- (010)-oriented ordered MoGe0.5Si1.5 surface (space group Amm2), 9.1 Å film: PBE (remark: doubtful: it includes the strain energy of another functional's geometry) surface energy γ 1.99 J m-2
- (110)-oriented β-LiPb surface, 7.6 Å film: PBE surface energy γ 0.45 J m-2
- (111)-oriented vacancy-ordered double perovskite Cs2HfCl6 surface, 11.9 Å film: SevenNet-l3i5 (machine-learned potential) surface energy γ 0.04 J m-2
- MoP2 (space group Cmc21), (010) surface, 11.2 Å film: MACE-MPA-0 (machine-learned potential) surface energy γ 1.28 J m-2
- (001)-oriented ordered In0.5Ga0.5Bi surface (space group P-4m2), 19.1 Å film: MACE-MPA-0 (machine-learned potential) surface energy γ 0.14 J m-2
- CdZnSe2 (space group Cm), (010) surface, 8.3 Å film: PET-OMAD-S+D3(BJ) (machine-learned potential) surface energy γ 0.54 J m-2
- AuPt (space group P4/mmm), (110) surface, 5.9 Å film: PBEsol surface energy γ 1.67 J m-2
- SrCaZn4P4 (space group C2/m), (010) surface, 6.0 Å film: r2SCAN surface energy γ 0.84 J m-2
- (0001)-oriented Gd2O3 surface (space group R-3c), 10.1 Å film: rigid-ion Morse (force field) surface energy γ 1.27 J m-2
- (110)-oriented antifluorite Li2Se surface, 12.8 Å film: MS2 (remark: doubtful: it includes the strain energy of another functional's geometry) surface energy γ 0.49 J m-2
- (010)-oriented SiO2 surface (space group Cc), 4.4 Å film: SevenNet-l3i5 (machine-learned potential) surface energy γ 0.55 J m-2; vs experiment: SiO2 (amorphous): mean surface energy = 0.259 J/m² (296 K, surface enthalpy, dried precipitated silica gel, heat of solution calorimetry)
- (110)-oriented B1 TiC surface, 9.2 Å film: PBEsol (remark: doubtful: it includes the strain energy of another functional's geometry) surface energy γ 3.92 J m-2; vs experiment: TiC (Fm-3m): mean surface energy = 1.19 J/m² (face)